Simulation summary

With PBEsol ΔSCF on r2SCAN+rVV10 geometries, we obtain for a surface Zn atom (bonded to H and 3 O; 1.6 Å below the adsorbate-free surface's top heavy atom) beside intact adsorbed SiH3(NiPr2) on bare amorphous InGaZnO4 (coverage 0.86 per nm²) (remark: its lab check passed, but had no case like this; one small patch, and a learned potential made the glass; partly dissociated, with a bond stretched by over 18%; its calibration, in a metal, may not carry over; at best metastable, as a reacted form is lower; a bond of the surface opens) a Zn 2p3/2 BE (vs. E_vac of the adsorbate-free surface, one-point calibration to experiment) of 1027.13 eV.